Calculated properties

Within r²SCAN, Ga6 Hf1 Nb1 [P4/mmm] is found to have a mean interband ε2 from 800 to 2500 nm of 22.
Cu2 Se1 Te2 Zr1 [C2/m] was studied in r²SCAN, where its nearest neighbours (Cu–Se) equals 2.42 Å, its nearest neighbours (Cu–Te) equals 2.58 Å and its nearest neighbours (Zr–Se) equals 2.66 Å.